Calculated properties

Formula & Symmetry & System & Theory & Remark & Result \\
\hline
Mo2SSe2Te & - & Br substituting for S in a sheet, 25% Br & HSE06 hybrid DFT & doubtful & conduction band minimum below the vacuum level 3.68 eV \\
Mg5SeS3Te & Cm & - & PET-OMAD-S (machine-learned potential) & - & cell volume per atom 19.7 A^3/atom \\